First-principles data

Task: estimate the HSE06 result for O vacancy with 2 added F atoms near the amorphous Al$_{2}$O$_{3}$/amorphous InGaZnO$_{4}$ interface (0.6 Å into the amorphous Al2O3 from interface 1) (remark: one site in one model; shallow levels aren't counted; includes a wider rearrangement of the stack).
Answer: charge state stable throughout the band gap of amorphous InGaZnO$_{4}$ 0.00 e

Task: estimate the HSE06 result for an O vacancy near the interface of amorphous SiO2 on amorphous InGaZnO4 (4.3 Å into the amorphous InGaZnO4 from interface 2, at a site bonded to 4 Zn) (remark: one site in one model; shallow levels aren't counted; a nearby site is lower; a lower state of another sort isn't counted; a lower structure may be missing).
Answer: charge state stable throughout the band gap of amorphous InGaZnO$_{4}$ 2 e